Within r2SCAN meta-GGA, diffusion of the Ga$_{\mathrm{Ta}}$-V$_{\mathrm{Ta}}$ complex in WC-type tantalum nitride [P-6m2] is found to have a migration barrier (within the (0 0 1) plane) of 3.28 eV, a top of the highest hop in which the guest moves of 0.76 eV and a upper bound on the migration barrier (in all three dimensions) of 4.24 eV.
The (01-1) face of K$_{2}$Cu$_{3}$(SeO$_{3}$)$_{4}$ [P-1] (outermost layer O, subsurface Se) was studied in r2SCAN meta-GGA, where its outer atoms move out from slab middle (O) equals -0.40 Å.
A random substitutional alloy of (Ga$_{0.625}$Y$_{0.375}$)$_{2}$O$_{3}$ [C2/m] was studied in r2SCAN meta-GGA (remark: The cell didn't keep the structure that is given, since its atoms moved up to 1.2 Å from their sites, so its values are those of a distorted form), where its energy of formation equals -2.65 eV/atom.
Within r2SCAN with HSE06 band edges, N at the O position in hafnium titanate [P-1] (Wyckoff position 2i (0.22, 0.08, 0.88), at the chemical potential limit that most favours the defect) (remark: further charges may be stable) is found to have a formation energy with Fermi level at valence band top (charge +3) of -2.42 eV, a formation energy with Fermi level at valence band top (charge +2) of -0.77 eV, a formation energy with Fermi level at valence band top (charge +1) of 0.84 eV, a formation energy with Fermi level at valence band top (charge 0) of 2.52 eV and a formation energy with Fermi level at valence band top (charge -1) of 4.69 eV.
The (10-1) face of MnNb$_{3}$O$_{6}$ [C2/m] (outermost layer 4 O, subsurface a half layer of Mn and Nb, from the bulk band edges) was studied in r2SCAN meta-GGA, where its ionization energy equals 3.84 eV.
NaNbCl6 [P21/c] was studied in r2SCAN+rVV10, where its nearest neighbours (Nb–Cl) equals 2.28 Å and its nearest neighbours (Na–Cl) equals 2.75 Å.
Within r2SCAN+rVV10 with HSE06 band edges, interstitial H in SbAsSe3 [Pnma] is found to have a transition level above valence band (+1/-1) of 0.81 eV and a transition level below conduction band (+1/-1) of 0.12 eV.
The (010) face of CaNb$_{2}$O$_{4}$ [Pbcm] (outermost layer Ca, subsurface 4 O) was studied in r2SCAN meta-GGA, where its empty surface states below conduction bottom equals 1.56 eV and its tensile surface stress averaged over directions equals -0.6 N/m.
The (20-1) face of CuHgInTe$_{3}$ [Cm] (outermost layer Te, subsurface Cu and, on the other side, outermost layer Hg, subsurface Te) was studied in r2SCAN+rVV10, where its mean surface energy equals 0.47 J/m² and its mean tensile surface stress averaged over directions equals 0.3 N/m.
Within r2SCAN meta-GGA, the (10-1) surface of Ba2ZnO3 [C2/c] (ending in BaZn over BaO2) is found to have an outer atoms move out from slab middle (Ba) of -0.29 Å and an outer atoms move out from slab middle (Zn) of -0.37 Å.
Within HSE06 hybrid DFT, a random alloy of AgGa0.633In0.367O2 [R-3m] is found to have a calculated band gap of 1.82 eV.
A P-site vacancy in Ca$_{4}$AsPO [I4mm] (in the growth regime where the defect forms most readily) was studied in r2SCAN with HSE06 band edges (remark: further charges may be stable), where its formation energy with Fermi level at valence band top (charge +3) equals -2.21 eV, its formation energy with Fermi level at valence band top (charge +2) equals -1.96 eV, its formation energy with Fermi level at valence band top (charge +1) equals -0.94 eV and its formation energy with Fermi level at valence band top (charge 0) equals 1.08 eV.